Computed values

Calculations on triclinic Li₂TiSiO₅ (lithium titanium silicate) (P1) with r²SCAN yield a theoretical E_g^dir of 3.47 eV.
With HSE, we obtain for trigonal Co₂CuO₃ (P3m1) a ΔH_f of -1.1 eV atom⁻¹.
With HSEsol, we obtain for tetragonal BaN₂Ti (I4̄2d) a theoretical E_g^dir of 2.74 eV, a mass per unit volume of 5.38 g/cc and a ΔE vs. competing phases of 76 meV atom⁻¹.
With r²SCAN, we obtain for trigonal Li₁₃Sn₅ (P3̄m1) a ΔH_f of -0.4 eV atom⁻¹.
Calculations on orthorhombic C₄K₂N₄Ni₂Pb (Fmm2) (gap: HSE06, wavelength: 589, thickness: 500) with r²SCAN yield a theoretical Kane energy E_P of the lowest direct interband transition of 1.29 eV.
With r²SCAN+rVV10, we obtain for rhombohedral As₂Au₃CsTl₂ (R3̄m) a mass per unit volume of 9.84 g/cc, a ΔE vs. competing phases of 21 meV atom⁻¹ and a crystal binding energy relative to isolated atoms of 3.12 eV atom⁻¹.
Calculations on orthorhombic Ni₃V₂ (Immm) with r²SCAN yield an incompressibility of 230 GPa.
With r²SCAN, we obtain for Nb5NiAuGa (Fmmm) a ΔH_f of -0.2 eV atom⁻¹.